DFT results

Calculations on the Ti₃Ni₂Si₄(001) surface (space group #12) (film thickness 6.8 Å) with r²SCAN yield a mean nearest-neighbor separation of 2.368 Å, a slab thickness between the outermost nuclei of 5.074 Å and a shortest interatomic distance d_min of 2.243 Å.
With r²SCAN, we obtain for the MgCu₂SnSe₄(110) surface (space group #31) (film thickness 10.6 Å) a mean nearest-neighbor separation of 2.408 Å, a slab thickness between the outermost nuclei of 10.00 Å and a shortest interatomic distance d_min of 2.302 Å.
Calculations on the Ni₇Al₃(010) surface (space group #12) (film thickness 3.6 Å) with r²SCAN yield a mean nearest-neighbor separation of 2.353 Å, a slab thickness between the outermost nuclei of 2.138 Å and a shortest interatomic distance d_min of 2.317 Å.
With r²SCAN, we obtain for the (110) surface of Hf3TaFe4 (space group P4/mmm) (8.7 Å film) a mean nearest-neighbor separation of 2.638 Å, a slab thickness between the outermost nuclei of 6.785 Å and a shortest interatomic distance d_min of 2.549 Å.
With GGA-PBEsol, we obtain for the (101) surface of Rh2Co3 (space group I4/mmm) (5.1 Å film) a mean nearest-neighbor separation of 2.382 Å, a slab thickness between the outermost nuclei of 4.349 Å and a shortest interatomic distance d_min of 2.266 Å.
With r²SCAN, we obtain for the WIr(110) surface (space group #123) (film thickness 9.7 Å) a mean nearest-neighbor separation of 2.683 Å, a slab thickness between the outermost nuclei of 7.633 Å and a shortest interatomic distance d_min of 2.648 Å.
Calculations on a two-dimensional crystal of Ga₂TeSe (space group #156) (1L nanosheet) with r²SCAN+D3(BJ) yield a mean nearest-neighbor separation of 2.497 Å, a z_max − z_min of the atomic positions of 4.845 Å and a cell parameter a of 3.916 Å.
Calculations on the (100) surface of NdRu2Ge2 (space group I4/mmm) (6.3 Å film) with r²SCAN yield a mean nearest-neighbor separation of 2.572 Å, a slab thickness between the outermost nuclei of 4.357 Å and a shortest interatomic distance d_min of 2.376 Å.